With HSE06, we obtain for Mg on Si's site next to P on C's site in 4H-SiC (P63mc) (4H polytype, charge +2, spin 3/2, on the quasi-cubic site of C and the quasi-cubic site of Si, about C3v symmetry, nucleus: Mg with 4 C at 2.09 to 2.36 Å and 1 P at 2.39 Å, part of the defect, 2.09 Å from the atom with the most spin) (remark: the isotropic part lacks core polarization) a ²⁵Mg A-tensor eigenvalue closest to zero of -2.40 MHz, a ²⁵Mg HFC principal component Aii (middle in magnitude) of -6.00 MHz and a largest-magnitude principal value of the ²⁵Mg hyperfine tensor of -6.00 MHz.
With HSE06, we obtain for substitutional gold on the magnesium site in Mg1 O1 (#225) (charge +1, spin 1, about Oh symmetry, nucleus: Mg with 6 O at 2.07 to 2.14 Å, 3.02 Å from the atom with the most spin, mean of 12 alike) (remark: the isotropic part lacks core polarization) a ²⁵Mg A-tensor eigenvalue closest to zero of 0.29 MHz, a ²⁵Mg HFC principal component Aii (middle in magnitude) of 0.53 MHz and a largest-magnitude principal value of the ²⁵Mg hyperfine tensor of 0.60 MHz.